First-principles data

formula, space group, case, theory, remark, calculated band gap [eV], lab value
magnesium nitride, P63/mmc, (0001)-plane biaxial strain: -2.25%, HSE06, -, 2.6, "unstrained Mg3N2 (anti-bixbyite, Ia-3): band gap 2.8 eV"
Ag2Au, C2/m, (001)-plane biaxial strain: -1.5%, HSE06, -, 0.0, -
Sc3As2Se, Immm, -, HSE06, -, 0.0, -
AsOF, Pna21, +3% uniaxial strain parallel to [001], rVV10, doubtful: it relaxed to a cell whose proportions differ from the given one's by over 8%, 3.8, -
CdZn2S3, Cmc21, -, HSE06, -, 2.8, -
FeB-type TiSi, Pnma, +1.6% biaxial strain in the (100) plane, v2-sregTM, -, 0.0, "unstrained TiSi (Pnma): band gap 0 eV (metallic, no gap)"
Zn2Pt6N, P4/mmm, at the lattice parameters of Ni6Zn2N, HSE06, -, 0.0, -
CuAgCdGeS3Se, P1, -, HSE06, -, 1.3, -